{"compound": "AgFe2S3", "space_group": "Cmce, #64", "system": "Zn_Ag, sublattice concentration 1/4", "method": "HISS", "electronic density of states near the Fermi level (within about 0.4 eV) [states/eV per atom]": 0.212}
{"compound": "CuHf5Pb3", "space_group": "P63/mcm, #193", "system": "Ta_Hf (8-fold site), 5% Ta-doped", "method": "DFT (r2SCAN)", "electronic density of states near the Fermi level (within about 0.4 eV) [states/eV per atom]": 0.668}
{"compound": "Hf6AgSb2", "system": "(10-10) film, about 13 Å thick (on the ordered crystal's own axes)", "method": "DFT (r2SCAN)", "electronic density of states near the Fermi level (within about 0.2 eV) [states/eV per atom]": 0.804}
{"compound": "GePdY2", "space_group": "Amm2, #38", "method": "DFT (r2SCAN)", "a [Å]": 4.290, "b lattice parameter [Å]": 3.924, "lattice constant c [Å]": 10.86, "ρ_calc [g/cm³]": 6.481, "average distance from each atom to its closest neighbor [Å]": 2.874, "shortest interatomic distance d_min [Å]": 2.775}
{"compound": "ZrMnZn3Cu", "space_group": "R3m", "method": "DFT (LDA)", "K_0 [GPa]": 148}
{"compound": "O4Pb2Si", "space_group": "Pnma, #62", "experiment": "O4Pb2Si (phase not stated): formation enthalpy -329.3 kcal/mol (298 K)", "method": "WC", "remark": "doubtful: it includes the strain energy of another functional's geometry", "ΔE_f [eV/atom]": -1.87}
{"compound": "Cs2Hg3Ge2S8", "space_group": "P-1", "method": "RS-DDH", "calculated width of the largest electronic gap close to E_F [eV]": 3.377, "calculated gap between the highest occupied and lowest unoccupied levels [eV]": 3.377}
{"compound": "SeTeZr", "space_group": "P21/m, #11", "system": "sheet, number of layers: 1", "method": "optB88-vdW", "remark": "doubtful: it includes the strain energy of another functional's geometry", "ΔE_f [eV/atom]": -1.06}